First-principles data

With DFT (r2SCAN), we obtain for Y$_{5}$Sn$_{3}$ [P6$_{3}$/mcm] a mean Bader atomic volume of yttrium of 20.4 Å³ and a mean Bader atomic volume of tin of 42.3 Å³.
With hybrid DFT (HSE06), we obtain for SrCu$_{2}$(BO$_{3}$)$_{2}$ [I4/mcm] a maximum magnitude of the atomic-sphere moment μ(Cu) of 0.73 Bohr magnetons.